SiO$_2$ on a Si(001) substrate (model #2), Si dangling bond (backed by three Si, a model of the Pb1 centre) near the interface, 1.1 Å into the Si from interface 2, total charge 0, reaction: Si• + H2 → Si-H + H by r²SCAN + transition-state theory with a kT/h prefactor (remark: one path at one site in one model; the released atom ends up bonded, not free; the same calculation in HSE06 missed its lab check) → log10(k$_f$/s⁻¹) with zero-point energy correction at 125 °C 1.8, log10(k$_f$/s⁻¹) with zero-point energy correction at 400 °C 6.6, log10 of the ZPE-corrected reverse rate constant in s⁻¹ at 125 °C 6.7, log10 of the ZPE-corrected reverse rate constant in s⁻¹ at 400 °C 9.5
•Ge≡Ge3 defect near the Al$_2$O$_3$/Ge(001) interface, 0.6 Å into the Ge from interface 2, the lower (001) face of Ge against Al2O3, total charge 0, reaction: Ge• + H2 → Ge-H + H by LC-ωPBE + transition-state theory with a kT/h prefactor (remark: one path at one site in one model; the released atom ends up bonded, not free; an end point may not be fully relaxed; not checked against measurements) → log10(k$_f$/s⁻¹) with zero-point energy correction at 125 °C -1.0, log10(k$_f$/s⁻¹) with zero-point energy correction at 400 °C 4.9
Si dangling bond backed by three C near the nitrided SiO$_2$/4H-SiC interface on the polar faces, 0.7 Å into the 4H-SiC from interface 1, the Si face, (0001), of 4H-SiC against nitrided SiO2, total charge 0, reaction: Si• + HF → Si-F + H by HISS + transition-state theory with a kT/h prefactor (remark: one path at one site in one model; the reactants have a lower arrangement; not checked against measurements) → log10(k$_f$/s⁻¹) with zero-point energy correction at 125 °C 1.0, log10(k$_f$/s⁻¹) with zero-point energy correction at 400 °C 6.1
Si•(Si₂O) dangling bond near the SiO$_2$/Si$_{0.75}$Ge$_{0.25}$(001) interface with the Si$_{0.75}$Ge$_{0.25}$ held to the Si in-plane lattice, 0.7 Å into the Si0.75Ge0.25 from interface 2, total charge 0, reaction: Si-H + H′2 → Si-H′ + HH′ by RPBE + transition-state theory with a kT/h prefactor (remark: one path at one site in one model; the same calculation in HSE06 missed its lab check) → log10(k$_f$/s⁻¹) with zero-point energy correction at 125 °C -3.1, log10(k$_f$/s⁻¹) with zero-point energy correction at 400 °C 3.7